First-principles data

Formula & Symmetry & Case & Functional & Total magnetic moment per atom [μB/atom] \\
\hline
(110)-oriented Heusler Ni$_2$MnSn surface & - & 6.3 Å film & DFT-PBE & 1.12 \\
CdNiO2 & P3m1 & (11-20) surface, 9.8 Å film & DFT (LDA) & 0.48 \\